PBE gives SnAlGe2 in Pmm2 (remark: doubtful: it includes the strain energy of another functional's geometry) a formation energy of 0.23 eV/atom.
PBE predicts that the gallium aluminum phosphide GaAlP2 in P-4m2, No. 115 has an elastic constant C33 of 124.6 GPa, an elastic constant C44 of 62.21 GPa, a Poisson's ratio (Hill average) of 0.244, a Vickers hardness (empirical estimate) of 7.401 GPa, a longitudinal speed of sound in a polycrystal of 6.775 km/s and a transverse speed of sound in a polycrystal of 3.941 km/s.
r2SCAN gives the zirconium tungsten silicide ZrWSi2 in Pmmm, No. 47 (pressure: 3 GPa) a density of states within about 0.2 eV of the Fermi level of 0.510 states/eV per atom and a mean Fermi velocity of 5.862 10⁵ m/s.
PET-MAD-S 1.6 (machine-learned potential) predicts that AsCo2P in Pmc21, No. 26 (ε_biax = -2.4% in the (001) plane) has a volume of 11.9 Å³/atom.
HSE06@PBE gives W2Se3Te in P-6m2 (P3m1 order with 15% unlike pairs) a calculated band gap of 1.15 eV.
HSE06@PBE gives an atomically thin sheet of Bi3SbTe6 a calculated band gap of 1.25 eV.
PBEsol gives Co4GeSi3 in R3 a lattice constant a of 6.256 Å, a lattice constant c of 7.713 Å, a density of 7.483 g/cm³ and a mean distance to the nearest neighbour of 2.313 Å.
In experiments on O4SiZr (phase not stated), the formation enthalpy is -484 kcal/mol, or -3.5 eV/atom (298 K). SCAN predicts that O4SiZr in Pmn21, No. 31 has a formation energy of -3.18 eV/atom.